DFT results

Task: estimate the r²SCAN result for SnSi2C3 [P3m1].
Answer: average DOS within approximately ±0.2 eV of the Fermi level 0.272 states/eV per atom

Task: estimate the GGA-PBEsol result for ordered Hf0.25Ti0.75Si [Pm] (biaxial ε_∥ = +1%, (001) plane).
Answer: longest Ti bond length in the first coordination shell 2.808 Å and out-of-plane strain ε_⊥ for the (001) orientation -0.846 %